First-principles data

Crystal, Space group, Case, Functional, Result
CaGa₄O₇, "C2/c, monoclinic", "(100) face, top layer half a plane of CaO, then 2 O", r²SCAN, outward relaxation of surface Ca atoms relative to the slab center -0.86 angstrom; outward relaxation of surface O atoms relative to the slab center -0.41 angstrom
cuprorivaite (CaCuSi₄O₁₀), -, "(102) face, top layer O, then O and Cu", r²SCAN, outward relaxation of surface O atoms relative to the slab center -0.09 angstrom
ScNiGa₂, "Cmcm, orthorhombic", "(010) face, top layer Sc, then 2 Ga", r²SCAN, outward relaxation of surface Sc atoms relative to the slab center -0.20 angstrom
Y₆P₂TeSe₃, "C2/m, monoclinic", "(112̄) face, top layer Y₆P₂TeSe₃, then Y₆P₂TeSe₃", r²SCAN, outward relaxation of surface P atoms relative to the slab center 0.01 angstrom; outward relaxation of surface Te atoms relative to the slab center 0.42 angstrom
CuPS3, P42/mnm, "(101) surface, ending in S over Cu", r²SCAN, outward relaxation of surface S atoms relative to the slab center 0.02 angstrom
Y₂P₄O₁₃, "C222₁, orthorhombic", "(010) face, top layer 2 O, then P₂O₂", r²SCAN, outward relaxation of surface O atoms relative to the slab center 0.08 angstrom
Sc₄GeAs₂Se, "P2/m, monoclinic", "(111) face, top layer Sc₄GeAs₂Se, then Sc₄GeAs₂Se", r²SCAN, outward relaxation of surface Sc atoms relative to the slab center -0.11 angstrom; outward relaxation of surface Se atoms relative to the slab center 0.07 angstrom; outward relaxation of surface As atoms relative to the slab center 0.10 angstrom; outward relaxation of surface Ge atoms relative to the slab center 0.12 angstrom
Ba₃SrO₄, "Cmmm, orthorhombic", "(130) face, top layer half a plane of BaSr, then O", r²SCAN, outward relaxation of surface Sr atoms relative to the slab center -0.17 angstrom; outward relaxation of surface Ba atoms relative to the slab center -0.20 angstrom
Eu₃Pd₄As₄, "Pmmm, orthorhombic", "(112) face, top layer As, then As and EuPd", r²SCAN, outward relaxation of surface As atoms relative to the slab center -0.15 angstrom
RbH2PO2, Pnma, "(100) surface, ending in H over RbPO2", r²SCAN, outward relaxation of surface H atoms relative to the slab center -0.04 angstrom
Tm(SeO₃)Cl, "Pnma, orthorhombic", "(101) face, top layer O (out of SeO), then Se (out of SeO) and Cl", r²SCAN, outward relaxation of surface O atoms relative to the slab center -0.08 angstrom
Y₂Cr₂C₃, "C2/m, monoclinic", "(100) face, top layer half a plane of C, then Y", r²SCAN, outward relaxation of surface C atoms relative to the slab center -0.22 angstrom
antiperovskite Sr₃SnO, -, "(100) face, top layer half a plane of Sr₂O, then SrSn", r2SCAN+rVV10, outward relaxation of surface O atoms relative to the slab center -0.20 angstrom; outward relaxation of surface Sr atoms relative to the slab center -0.19 angstrom
Cs2Nb3O5Cl7, C2/c, "(100) surface, ending in Cs over 3 Cl", r2SCAN+rVV10, outward relaxation of surface Cs atoms relative to the slab center -0.44 angstrom
BaAgP₃O₉, "P2₁2₁2₁, orthorhombic", "(001) face, top layer O, then O and BaO", r²SCAN, outward relaxation of surface O atoms relative to the slab center 0.05 angstrom
BaSn₃, "P6₃/mmc, hexagonal", "(0001) face, top layer BaSn₃, then BaSn₃", r²SCAN, outward relaxation of surface Ba atoms relative to the slab center -0.15 angstrom; outward relaxation of surface Sn atoms relative to the slab center 0.08 angstrom
CeIr₂Si₂, "I4/mmm, tetragonal", "(101) face, top layer Si, then Ir", r²SCAN, outward relaxation of surface Si atoms relative to the slab center 0.10 angstrom
NaLaTiO₄, "P4/nmm, tetragonal", "(001) face, top layer Na, then O", r²SCAN, outward relaxation of surface Na atoms relative to the slab center -0.08 angstrom
CaMg₄Au, "Pmma, orthorhombic", "(001) face, top layer Ca, then 2 Mg", r²SCAN, outward relaxation of surface Ca atoms relative to the slab center -0.17 angstrom
EuRh₂P₂, "I4/mmm, tetragonal", "(101) face, top layer half a plane of Eu, then Rh", r²SCAN, outward relaxation of surface Eu atoms relative to the slab center 0.03 angstrom
ScSbSe₃, "P2₁/m, monoclinic", "(001) face, top layer Se, then Se and Sb", r2SCAN+rVV10, outward relaxation of surface Se atoms relative to the slab center 0.01 angstrom
full-Heusler Fe₂NbAl, -, "(100) face, top layer half a plane of Fe, then NbAl", r²SCAN, outward relaxation of surface Fe atoms relative to the slab center -0.25 angstrom
BiAl₂S₄, "P4/nnc, tetragonal", "(110) face, top layer half a plane of Bi, then S", r²SCAN, outward relaxation of surface Bi atoms relative to the slab center -0.46 angstrom
Sc2Sb, P4/nmm, "(001) surface, ending in Sc over Sb", r²SCAN, outward relaxation of surface Sc atoms relative to the slab center -0.18 angstrom
4H hexagonal perovskite BaRhO₃, -, "(101̄0) face, top layer half a plane of Ba₂O₂, then 2 O", r²SCAN, outward relaxation of surface O atoms relative to the slab center -0.19 angstrom; outward relaxation of surface Ba atoms relative to the slab center -0.26 angstrom
Ce₃AlVS₇, "P6₃, hexagonal", "(101̄0) face, top layer S, then S and Ce", r²SCAN, outward relaxation of surface S atoms relative to the slab center -0.24 angstrom
Fe₆GaGe, "P4/mmm, tetragonal", "(112) face, top layer Fe₆GaGe, then Fe₆GaGe", r²SCAN, outward relaxation of surface Fe atoms relative to the slab center -0.06 angstrom; outward relaxation of surface Ga atoms relative to the slab center 0.27 angstrom; outward relaxation of surface Ge atoms relative to the slab center 0.26 angstrom
Co₅Ir, "C2/m, monoclinic", "(310) face, top layer Co₅Ir, then Co₅Ir", r²SCAN, outward relaxation of surface Ir atoms relative to the slab center -0.10 angstrom
AgGaTeSe, "Cc, monoclinic", "(010) face, top layer AgTe, then GaSe", r2SCAN+rVV10, outward relaxation of surface Te atoms relative to the slab center 0.52 angstrom; outward relaxation of surface Ag atoms relative to the slab center -0.68 angstrom
PuGa₂, "P6/mmm, hexagonal", "(101̄0) face, top layer half a plane of Pu, then Ga", r²SCAN, outward relaxation of surface Pu atoms relative to the slab center -0.11 angstrom
Ba3In2O5F2, I4/mmm, "(100) surface, ending in Ba3In2O5F2 over Ba3In2O5F2", r²SCAN, outward relaxation of surface F atoms relative to the slab center -0.57 angstrom; outward relaxation of surface In atoms relative to the slab center -0.05 angstrom
Th₂N₂Te, "I4/mmm, tetragonal", "(001) face, top layer half a plane of Te, then Th", r²SCAN, outward relaxation of surface Te atoms relative to the slab center -0.28 angstrom